Calculated properties

[DFT (r2SCAN)] AgCuGa (C2/m, no. 12): spectral reflectance R(λ) at 450 nm = 64 %, spectral reflectance R(λ) at 550 nm = 67 %, spectral reflectance R(λ) at 633 nm = 72 %, spectral reflectance R(λ) at 650 nm = 73 %
[DFT (r2SCAN)] Al2CuIr2MgTi2 (P-4m2, no. 115): spectral reflectance R(λ) at 450 nm = 47 %, spectral reflectance R(λ) at 550 nm = 56 %, spectral reflectance R(λ) at 633 nm = 53 %, spectral reflectance R(λ) at 650 nm = 53 %
[DFT (r2SCAN)] AuPd2Y6 (Immm, no. 71): spectral reflectance R(λ) at 450 nm = 54 %, spectral reflectance R(λ) at 550 nm = 58 %, spectral reflectance R(λ) at 633 nm = 58 %, spectral reflectance R(λ) at 650 nm = 58 %
[DFT (r2SCAN)] InMg5Rh4 (P4/mmm, no. 123): spectral reflectance R(λ) at 450 nm = 58 %, spectral reflectance R(λ) at 550 nm = 60 %, spectral reflectance R(λ) at 633 nm = 65 %, spectral reflectance R(λ) at 650 nm = 66 %
[DFT (r2SCAN)] AgAu7In2Sn2 (I4/mmm, no. 139): spectral reflectance R(λ) at 450 nm = 74 %, spectral reflectance R(λ) at 550 nm = 82 %, spectral reflectance R(λ) at 633 nm = 83 %, spectral reflectance R(λ) at 650 nm = 83 %
[DFT (r2SCAN)] B6ScTa4 (Cmmm, no. 65): spectral reflectance R(λ) at 450 nm = 44 %, spectral reflectance R(λ) at 550 nm = 49 %, spectral reflectance R(λ) at 633 nm = 50 %, spectral reflectance R(λ) at 650 nm = 51 %
[DFT (r2SCAN)] ordered Ba0.5Sr0.5Cu5 (Pmmm, no. 47): spectral reflectance R(λ) at 450 nm = 53 %, spectral reflectance R(λ) at 550 nm = 57 %, spectral reflectance R(λ) at 633 nm = 62 %, spectral reflectance R(λ) at 650 nm = 64 %
[DFT (r2SCAN)] ordered VW0.5Mo0.5 (Fm-3m, no. 225): spectral reflectance R(λ) at 450 nm = 57 %, spectral reflectance R(λ) at 550 nm = 58 %, spectral reflectance R(λ) at 633 nm = 58 %, spectral reflectance R(λ) at 650 nm = 58 %